Simulation summary

cubic Ti4Co7Ge6 (titanium cobalt germanide) (Im-3m), arsenic at the cobalt position (6-fold site), substituted fraction x = 1/14 / MVS / electronic density of states near the Fermi level (within about 0.4 eV): 0.755 states/eV per atom / spin polarisation of the electronic states near the Fermi level: -12.83 % / largest local spin magnetic moment μ_spin: 1.176 Bohr magnetons
Pd4CuSn (C2/m) / SOGGA / electronic density of states near the Fermi level (within about 0.4 eV): 0.492 states/eV per atom
orthorhombic RuCoNiCu2Al5 (Amm2) / HSE12s / electronic density of states near the Fermi level (within about 0.4 eV): 0.223 states/eV per atom / spin polarisation of the electronic states near the Fermi level: -0.40 % / largest local spin magnetic moment μ_spin: 1.739 Bohr magnetons / enthalpy of mixing ΔH_mix from the Amm2 end members RuNi2Cu2Al5 and RuCo2Cu2Al5: 3.149 meV per atom
tetragonal LaIr4B4 (lanthanum iridium boride) (P42/n), aluminum at the boron position, substituted fraction x = 1/16 / r2SCAN / electronic density of states near the Fermi level (within about 0.4 eV): 0.281 states/eV per atom
Co4InSe8 (F-43m), Bi substituting for In, 1 in 4 / rMS-RPBEl / electronic density of states near the Fermi level (within about 0.4 eV): 0.460 states/eV per atom
tetragonal Pt-Ni-Ga compound Pt2NiGa (P4/mmm), neutral vacancy on the platinum sublattice, 32-atom simulation cell / r2SCAN+rVV10 / electronic density of states near the Fermi level (within about 0.4 eV): 0.776 states/eV per atom
cubic tungsten (Pm-3n), substitutional lanthanum atom (14-fold site), substituted fraction x = 1/32 / HSEsol / electronic density of states near the Fermi level (within about 0.4 eV): 0.384 states/eV per atom
delafossite PdCoO2 (R-3m) / r2SCAN+rVV10 / electronic density of states near the Fermi level (within about 0.4 eV): 0.175 states/eV per atom
P-Ti3AlC / OFR2 / electronic density of states near the Fermi level (within about 0.4 eV): 0.685 states/eV per atom
La5Co2Ge (Fmmm), neutral Ge vacancy, 32-atom cell / BEEF-vdW / electronic density of states near the Fermi level (within about 0.4 eV): 1.032 states/eV per atom
tetragonal Sr2MnO3F (P4/nmm) / optB88-vdW (remark: not the ground state) / electronic density of states near the Fermi level (within about 0.4 eV): 0.161 states/eV per atom / spin polarisation of the electronic states near the Fermi level: 94.04 % / largest local spin magnetic moment μ_spin: 3.424 Bohr magnetons
tetragonal Ti-Ag compound Ti2Ag (I4/mmm), cadmium at the titanium position, 25% Cd doping / LDA / electronic density of states near the Fermi level (within about 0.4 eV): 1.064 states/eV per atom
SrLaTi2O6 (P4/mmm) / r2SCAN / electronic density of states near the Fermi level (within about 0.4 eV): 0.273 states/eV per atom
tetragonal CuNiO2 (copper nickel oxide) (I4122) / PBEsol / electronic density of states near the Fermi level (within about 0.4 eV): 0.566 states/eV per atom / enthalpy of mixing ΔH_mix from the P42/mmc end members CuO and NiO: 5.753 meV per atom
monoclinic KGaTe2 (potassium gallium telluride) (C2/m) / LDA / electronic density of states near the Fermi level (within about 0.4 eV): 0.396 states/eV per atom
Mg3TaIr4 (P4/mmm), Ni substituting for Ir, 1 in 16 / r2SCAN / electronic density of states near the Fermi level (within about 0.4 eV): 0.238 states/eV per atom
tetragonal Mn-Fe-Co-Pd compound MnFeCoPd (P4mm), neutral vacancy on the cobalt sublattice, 32-atom simulation cell / SOGGA / electronic density of states near the Fermi level (within about 0.4 eV): 1.228 states/eV per atom / spin polarisation of the electronic states near the Fermi level: 11.04 % / total spin moment per cell: 54.71 Bohr magnetons / largest local spin magnetic moment μ_spin: 2.938 Bohr magnetons
tetragonal SrCuO2, yttrium at the strontium position, substituted fraction x = 1/8 / r2SCAN / electronic density of states near the Fermi level (within about 0.4 eV): 0.168 states/eV per atom
D022 niobium trialuminide (I4/mmm), beryllium at the aluminum position (site 1 of 2), 16.7% Be doping / r2SCAN / electronic density of states near the Fermi level (within about 0.4 eV): 0.298 states/eV per atom
tetragonal Co8PdS8 (cobalt palladium sulfide) (I4/mmm), zinc at the cobalt position, substituted fraction x = 1/16 / PBEsol / electronic density of states near the Fermi level (within about 0.4 eV): 0.569 states/eV per atom
HfPt8 (I4/mmm), neutral Pt vacancy (next to 2 Hf and 10 Pt), 27-atom cell / r2SCAN / electronic density of states near the Fermi level (within about 0.4 eV): 0.756 states/eV per atom
monoclinic Ba2LaTi3O9 (barium lanthanum titanium oxide) (P2/m), niobium at the titanium position (site 2 of 2), substituted fraction x = 1/6 / r2SCAN / electronic density of states near the Fermi level (within about 0.4 eV): 0.256 states/eV per atom
orthorhombic Hf-Zn compound Hf5Zn (Cmmm) / r2SCAN / electronic density of states near the Fermi level (within about 0.4 eV): 0.949 states/eV per atom
1T-niobium disulfide (P-3m1), platinum at the niobium position, substituted fraction x = 1/9 / MN12-L / electronic density of states near the Fermi level (within about 0.4 eV): 0.469 states/eV per atom